At the r2SCAN level, Mg<sub>2</sub>Ga<sub>2</sub>O<sub>5</sub> (Cm, #8) shows a ΔH<sub>f</sub> of -2.43 eV atom⁻¹. At the PBE level, NiAs-type CrTe (P6<sub>3</sub>/mmc, #194) shows a ΔH<sub>f</sub> of -0.01 eV atom⁻¹. At the r2SCAN level, Cu2ZnTiSe4 (I-42m) shows a ΔH<sub>f</sub> of -0.71 eV atom⁻¹. At the HSE06 level, Mg3BeSe4 (I-42m) shows a ΔH<sub>f</sub> of -1.26 eV atom⁻¹.